Simulation summary

With harmonic transition-state theory on rev-vdW-DF2, we obtain for CCHCCO* dissociation into CCHC* and CO* on Ru(10-11) (remark: this method missed its lab check on barriers) a log10 of the forward rate constant in s⁻¹ at 200 °C of 9.4, a log10 of the forward rate constant in s⁻¹ at 300 °C of 10.1, a log10 of the forward rate constant in s⁻¹ at 400 °C of 10.5 and a log10(k_rev/s⁻¹) at 300 °C, per site at unit coverages of 2.2.
With harmonic transition-state theory on RPBE//rev-vdW-DF2, we obtain for the MoCl2 + H → MoCl + HCl reaction with all species adsorbed on Mo(111) (remark: only an estimate, as no saddle converged; a reactant or product has no intact minimum) a log10 k_fwd (s⁻¹ per site, unit coverages) at 200 °C of -20.0, a log10 k_fwd (s⁻¹ per site, unit coverages) at 300 °C of -14.1 and a log10 k_fwd (s⁻¹ per site, unit coverages) at 400 °C of -10.0.